Simulation summary

The reaction CF3COOH → O2CCF3* + H* (opening one of the surface's Si-O bonds) on model SiOCH: methylated a-SiO2, 2.8 Si-CH3 nm⁻², 1.4 OH nm⁻² (1.45 nm² supercell) was studied in ωB97M-V//r2SCAN+rVV10 (remark: r2SCAN+rVV10 missed its lab check on barriers; one patch of a glass that a learned potential made; the slab may have a lower form), where its activation barrier (from the adsorbed state) equals 1.59 eV and its transition-state energy (relative to the separated reactants) equals 0.80 eV. Within optB88-vdW//r2SCAN+rVV10, the reaction Si-H* + MoO2Cl2 → Si-(MoO2Cl2·H)* on H/Si(110) (1 H on each first-layer Si) (1.25 nm² supercell) (remark: r2SCAN+rVV10 missed its lab check on barriers) is found to have an activation barrier (from the adsorbed state) of 0.82 eV and a transition-state energy (relative to the separated reactants) of 0.37 eV.